First-principles data

Task: estimate the r2SCAN result for monoclinic F3HNa2O5STe [P21/c, no. 14].
Answer: hole mass 7° off [101] 11 m_e, hole effective mass along the b axis 16 m_e and hole mass 23° off [10−1] 32 m_e

Task: estimate the r²SCAN+rVV10 result for monoclinic ErNa3Sb2Te6 [C2/m, no. 12].
Answer: valence-band hole effective mass at an angle of 4° to a 0.20 m_e, hole effective mass along the b axis 0.60 m_e and hole effective mass mh* at 4° from the (001) normal 1.1 m_e

Task: estimate the r²SCAN+U result for tetragonal F6LiMnTl2 [I4/mmm, no. 139].
Answer: basal-plane hole effective mass 5.0 m_e and mh* along c 1.9 m_e

Q: What does r2SCAN give for monoclinic Ag2F7Hf [C2/c, no. 15]?
A: The hole effective mass along a is 3.6 m_e, the hole effective mass along the b axis is 7.3 m_e and the out-of-plane hole effective mass (⊥ ab) is 20 m_e.

Task: estimate the r²SCAN+U result for triclinic CaCoLa2O6 [P-1, no. 2].
Answer: hole mass mh at 11° off the b-axis 1.6 m_e, hole mass 20° off [01−1] 4.0 m_e and effective mass of holes normal to the (100) plane 16 m_e

Task: estimate the r²SCAN+U result for monoclinic lithium iron(III) pyrophosphate (LiFeP2O7) [C2, no. 5].
Answer: hole mass 25° off [101] 1.7 m_e, hole effective mass along the b axis 9.3 m_e and hole mass 4° off [10−1] 13 m_e

Q: What does r2SCAN give for monazite-type calcium selenate?
A: The hole effective mass mh* at 13° from the (001) normal is 6.8 m_e, the hole effective mass along the b axis is 7.7 m_e and the valence-band hole effective mass at an angle of 13° to a is 22 m_e.

Task: estimate the r²SCAN+rVV10 result for monoclinic F2NpO3 [C2/m, no. 12].
Answer: hole effective mass along the b axis 6.5 m_e

Q: What does r²SCAN+rVV10 give for monoclinic dithallium tritelluride (Tl2Te3) [Cc, no. 9]?
A: The hole effective mass mh* at 16° from the (001) normal is 0.28 m_e, the hole effective mass along the b axis is 0.36 m_e and the valence-band hole effective mass at an angle of 16° to a is 1.0 m_e.

Task: estimate the r²SCAN+rVV10 result for monoclinic BF4NO2 [P21/c, no. 14].
Answer: hole effective mass along the b axis 33 m_e and valence-band hole effective mass at an angle of 2° to a 36 m_e

Q: What does r²SCAN+rVV10 give for triclinic AgI4MnO12 [P-1, no. 2]?
A: The effective mass of holes at 37° to the c-axis is 19 m_e.

Task: estimate the r²SCAN+rVV10 result for RbNpCl5 [C2/c].
Answer: hole effective mass along a 4.0 m_e and hole effective mass along the b axis 9.8 m_e

Q: What does r²SCAN+rVV10 give for RaThP2 [R-3m]?
A: The basal-plane hole effective mass is 0.61 m_e and the mh* along c is 0.78 m_e.

Task: estimate the r2SCAN result for Al4Si2O8(OH)F3 [Pc].
Answer: valence-band hole effective mass at an angle of 11° to a 1.9 m_e, hole effective mass mh* at 11° from the (001) normal 6.1 m_e and hole effective mass along the b axis 20 m_e

Task: estimate the r²SCAN+rVV10 result for orthorhombic AuRb2Sb [Cmcm, no. 63].
Answer: hole effective mass along the b axis 1.4 m_e, hole effective mass along a 2.7 m_e and mh* along c 3.0 m_e

Q: What does r²SCAN+rVV10 give for trigonal At2Gd2Si [P-3m1, no. 164]?
A: The basal-plane hole effective mass is 0.72 m_e and the mh* along c is 6.0 m_e.

Task: estimate the r2SCAN result for orthorhombic CuRbS4Y2 [Cmcm, no. 63].
Answer: hole effective mass along a 0.49 m_e, mh* along c 1.7 m_e and hole effective mass along the b axis 5.8 m_e

Q: What does r²SCAN+rVV10 give for monoclinic Cs3NdPr2Se6 [C2/m, no. 12]?
A: The hole effective mass along a is 0.57 m_e, the hole effective mass along the b axis is 0.58 m_e and the out-of-plane hole effective mass (⊥ ab) is 3.3 m_e.

Task: estimate the r²SCAN+U+rVV10 result for KPbCoBr5 [C2/c].
Answer: effective mass of holes at 6° to the c-axis 0.82 m_e, hole effective mass along the b axis 5.3 m_e and hole effective mass at 6° from the normal to the bc plane 13 m_e

Q: What does r2SCAN give for YPdTeO6 [P-31c]?
A: The basal-plane hole effective mass is 4.0 m_e.

Q: What does r²SCAN+rVV10 give for C12H7N2O7Pr [Cc]?
A: The hole effective mass along the b axis is 5.4 m_e, the effective mass of holes at 4° to the c-axis is 13 m_e and the hole effective mass at 4° from the normal to the bc plane is 46 m_e.

Q: What does r²SCAN+U give for monoclinic B2Eu2MnO6 [C2/m, no. 12]?
A: The hole effective mass along a is 6.2 m_e and the hole effective mass along the b axis is 12 m_e.

Q: What does r²SCAN+rVV10 give for K3Bi5Cu2S10 [Pnnm]?
A: The mh* along c is 0.44 m_e.

Q: What does r²SCAN+rVV10 give for InNpSnCl6 [P-31c]?
A: The basal-plane hole effective mass is 34 m_e and the mh* along c is 42 m_e.

Task: estimate the r2SCAN result for triclinic CdDy2Ge4O12 [P-1, no. 2].
Answer: hole effective mass mh* at 14° from the (001) normal 1.9 m_e, hole effective mass at 23° from the normal to the bc plane 2.8 m_e and hole mass 15° off [110] 21 m_e

Q: What does r2SCAN give for tetragonal LaLi2NpO2Te2 [P4mm, no. 99]?
A: The basal-plane hole effective mass is 18 m_e and the mh* along c is 29 m_e.

Q: What does r2SCAN give for Ra2In2O5 [Ima2]?
A: The mh* along c is 0.45 m_e and the hole effective mass along the b axis is 0.61 m_e.

Q: What does r²SCAN+rVV10 give for orthorhombic AlBa2ScTe5 [Cmc21, no. 36]?
A: The hole effective mass along the b axis is 0.48 m_e, the mh* along c is 1.4 m_e and the hole effective mass along a is 1.6 m_e.

Q: What does r²SCAN+rVV10 give for orthorhombic AgCaCl5K2 [Cmc21, no. 36]?
A: The hole effective mass along a is 2.1 m_e and the mh* along c is 2.4 m_e.

Task: estimate the r2SCAN result for rhombohedral La3O6Sc [R-3, no. 148].
Answer: basal-plane hole effective mass 5.4 m_e and mh* along c 6.7 m_e

Task: estimate the r²SCAN+rVV10 result for monoclinic strontium disulfide (SrS2) [C2/c, no. 15].
Answer: hole effective mass along a 0.68 m_e, hole effective mass along the b axis 1.6 m_e and out-of-plane hole effective mass (⊥ ab) 6.7 m_e

Q: What does r²SCAN+rVV10 give for TbSeBr [Pmmn]?
A: The hole effective mass along the b axis is 0.39 m_e and the hole effective mass along a is 0.62 m_e.